## Si0.5Ge0.5(100)-(2×1), with one H on each dimer atom, then modified (H replaced by F: 1.6 per nm²), recoil ejection of F from the surface, kick along the outward normal to the F atom, which has 1 F-Si bond to the surface and is outermost, 1.22 nm² cell at 0 K, one trajectory after a recoil of 6.783 eV
r2SCAN molecular dynamics results
local moment μ_F (within atomic spheres, t = 6.78 fs): 0.00 μB
local moment μ_F (within atomic spheres, t = 14.9 fs): 0.00 μB
local moment μ_F (within atomic spheres, t = 23.9 fs): 0.00 μB
local moment μ_F (within atomic spheres, t = 35.9 fs): 0.43 μB
local moment μ_F (within atomic spheres, t = 49.4 fs): 0.48 μB
local moment μ_F (within atomic spheres, t = 65.9 fs): 0.52 μB

## fluorinated α-Al2O3(1-102), with 8.2 terminal F and 8.2 bridging F per nm², recoil ejection of F from the surface, single recoil event of 8.636 eV, F knocked outward at 0° to the surface normal, starting 0.01 Å below the highest atom, 1 F-Al bond to the substrate, 1.22 nm² supercell at 0 K
r2SCAN molecular dynamics results
local moment μ_F (within atomic spheres, t = 6 fs): 0.00 μB
local moment μ_F (within atomic spheres, t = 13.19 fs): 0.00 μB
local moment μ_F (within atomic spheres, t = 20.64 fs): 0.00 μB
local moment μ_F (within atomic spheres, t = 32 fs): 0.56 μB
local moment μ_F (within atomic spheres, t = 46.33 fs): 0.70 μB
local moment μ_F (within atomic spheres, t = 63.42 fs): 0.78 μB

## initially clean W(110) surface with F at a coverage of 3.5 × 10¹⁴ cm⁻², recoil ejection of F from the surface, outermost surface F, 2-fold coordinated to W, one run after a 5.498 eV kick straight out along the normal, lateral cell area 0.85 nm², 0 K
r2SCAN molecular dynamics results
local moment μ_F (within atomic spheres, t = 7.44 fs): 0.00 μB
local moment μ_F (within atomic spheres, t = 16.12 fs): 0.00 μB
local moment μ_F (within atomic spheres, t = 24.89 fs): 0.00 μB
local moment μ_F (within atomic spheres, t = 37.8 fs): 0.00 μB
local moment μ_F (within atomic spheres, t = 53.1 fs): 0.44 μB
local moment μ_F (within atomic spheres, t = 67.26 fs): 0.50 μB

## fluorinated monoclinic HfO2(001), with 7.6 bridging F per nm², recoil ejection of F from the surface, outermost surface F, 2-fold coordinated to Hf, one run after a 8.735 eV kick straight out along the normal, lateral cell area 1.06 nm², 0 K
r2SCAN molecular dynamics results
remark: the fragment may still share charge with the slab where its flight was stopped
local moment μ_F (within atomic spheres, t = 5.84 fs): 0.00 μB
local moment μ_F (within atomic spheres, t = 12.28 fs): 0.00 μB
local moment μ_F (within atomic spheres, t = 18.36 fs): 0.00 μB
local moment μ_F (within atomic spheres, t = 26.66 fs): 0.00 μB
local moment μ_F (within atomic spheres, t = 36.08 fs): 0.00 μB
local moment μ_F (within atomic spheres, t = 44.72 fs): 0.29 μB